First-principles data

Formula & Space group & System & Theory & Result \\
\hline
Co3Cu3Cd2N2 & P-4m2 & +2.4% biaxial strain in the (001) plane & PBEsol & density of states within about 0.2 eV of the Fermi level 0.412 states/eV per atom; spin polarisation near the Fermi level -11.20 %; largest spin moment on one atom 0.910 μB; energy relative to the unstrained cell 11.74 meV/atom; mean in-plane stress, positive in tension 6.701 GPa \\
Sc$_{3}$Y$_{2}$Al$_{3}$N$_{8}$ & #8 & - & r2SCAN & volume 11.5 Å³ per atom \\
Ni$_{2}$AuSn & #63 & - & PBEsol & volume 14.2 Å³ per atom \\
WMoS$_{3}$Te & #156 & -1.5% (0001) biaxial strain & PBE0@PBE & computed smallest direct gap 2.373 eV \\